breithauptite (nickel monoantimonide)
functional: PBEsol
lattice constant a: 3.915 Å
lattice constant c: 5.073 Å
density: 8.900 g/cm³
mean distance to the nearest neighbour: 2.564 Å
experimental value: a = 3.942, c = 5.155 Å (breithauptite, niccolite type, 298 K, X-ray diffraction), density = 8.74 g/cm³ (hexagonal, 298 K)